Computed values

## Sn4Se3Te, sheet
SCAN+rVV10 results
remark: doubtful
average electron effective mass: 0.16 m_0

## Pb5S3Se2 [Immm, #71]
DFT-HSE06 results
remark: doubtful
average electron effective mass: 0.15 m_0

## In3P2As [I-4m2, #119]
MN15-L results
average electron effective mass: 0.06 m_0

## Cs2LiInCl6 [Fm-3m], on the lattice of Cs2LiFeCl6
DFT-PBEsol results
average electron effective mass: 0.49 m_0

## C5H5NO [P41212, #92]
rVV10 results
remark: doubtful
average electron effective mass: 3.97 m_0

## CFN [I4mm, #107]
r2SCAN+D3(BJ) results
average electron effective mass: 0.77 m_0

## BiAsSe3 [R3m]
MGGAC results
average electron effective mass: 0.27 m_0

## MgLi2SnS4 [I-42m]
DFT-PBEsol results
average electron effective mass: 0.32 m_0